Simulation summary

* CH2CHC(ads) → CHCHC(ads) + H(ads) on the Mo(321) surface: optB88-vdW//rev-vdW-DF2 (remark: the same calculation in rev-vdW-DF2 missed its lab check) intrinsic activation energy of the surface step, from the adsorbed reactant 0.61 eV